Calculated properties

Compound & Case & Method & Remark & Result \\
\hline
a-Y$_2$Si$_2$O$_7$ & reaction Si-O + H2O → Si-OH + H-O of one molecule with one Si-O bond, one representative site: d(Si–O) = 1.62 Å, attacked Si neighbors 4 O, leaving O neighbors 1 Si + 2 Y, ∠Si–O–X = 96°, 122° from this bond & r2SCAN+rVV10 & this method missed its lab check on reaction energies; a learned potential made the glass; other bonds change too; the search is unsure in glasses with a metal; the molecule splits at another bond first; the attacked bond doesn't fully break & ΔE$_{rxn}$ (vs. free molecule + empty glass, negative = favourable) 0.96 eV \\
bare C54 TiSi$_2$(001) surface & reaction Ru(acac)2(CO)2 → Ru(acac)(CO)2* + acac* (with further changes of bonds; Ru(acac)2(CO)2 = bis(acetylacetonato)dicarbonylruthenium), in-plane cell area 1.57 nm² & RPBE//r2SCAN+rVV10 & not checked against measurements; other bonds change too; the slab has a lower form & ΔE$_{rxn}$ (separated reactants → adsorbed products) -1.08 eV \\